formula & space group & case & method & remark & result \\
\hline
In3GaSe3S & - & substitutional Pb on the In site (next to 1 In, 1 S and 2 Se) in a sheet, 8.33% Pb-doped & r2SCAN & - & electron work function 5.0 eV \\
Sr2AuC & Cmcm & (001)-oriented surface, 12.5 Å thick & PBE & doubtful: it includes the strain energy of another functional's geometry & surface energy γ 0.5 J/m2 \\